formula  space group  method  result
Al4AuPdY2  Amm2  DFT-r2SCAN  C44 57.6 GPa; C55 65.3 GPa; C66 96.1 GPa
Cu2GeLa2  C2/m  DFT-r2SCAN  C44 29.1 GPa; C55 20.4 GPa; C66 25.1 GPa; C15 -7.3 GPa; C25 2.5 GPa; C35 -9.0 GPa
AgGaTeSe  Cc  r²SCAN+rVV10  C44 23.4 GPa; C55 22.2 GPa; C66 12.5 GPa; C15 -2.3 GPa; C25 2.9 GPa; C35 -0.1 GPa
RhRuV2  Amm2  DFT-r2SCAN  C11 355 GPa; C12 177 GPa; C13 193 GPa; C22 380 GPa; C23 202 GPa; C33 327 GPa